Q: What does HSE06 hybrid DFT give for CdZn3S2Se2 (Amm2, no. 38)?
A: The calculated electronic band gap is 2.21 eV.

Q: What does DFT (PBEsol) give for W2NiPt (Pmmm, no. 47)?
A: The frequency of the lowest Γ-point optical mode (negative values denote imaginary frequencies) is 89.16 cm^-1, the e-ph coupling constant is 0.427 and the mean free path of electrons at 300 K is 6.897 nm.

Task: estimate the HISS result for SbSO (I4/mmm, no. 139) (-2% uniaxial deformation along [110]).
Answer: frequency of the lowest Γ-point optical mode (negative values denote imaginary frequencies) -128.6 cm^-1

Task: estimate the r²SCAN+D3(BJ) result for 1T-hafnium(IV) sulfide (+1.5% uniaxial deformation along [11-20]).
Answer: average volume per atom 22.4 Å³ per atom

Q: What does DFT (PBEsol) give for zirconium orthogermanate (ZrGeO4) (Cmmm, no. 65)?
A: The S-wave velocity of the polycrystalline material is 4.352 km s⁻¹ and the elastic Debye temperature θD is 647.3 K.

Q: What does r2SCAN meta-GGA give for Ba3Ti2S7 (I4/mmm, no. 139)?
A: The frequency of the lowest Γ-point optical mode (negative values denote imaginary frequencies) is -110.0 cm^-1.

Task: estimate the r²SCAN+rVV10 result for HfTaCSb (P6_3mc, no. 186).
Answer: average volume per atom 16.4 Å³ per atom

Q: What does M11 give for Cs2HfCl4Br2 (C2/m, no. 12) ((100)-plane biaxial strain: +3%)?
A: The calculated Eg (direct) is 10.24 eV.